Calculated properties

monoclinic Hf₂TeSe₃ (#8) by MS2 (remark: doubtful: it includes the strain energy of another functional's geometry) => mixing energy relative to HfSe₂ and HfTe₂ in the P3̄m1 structure 5.604 meV atom⁻¹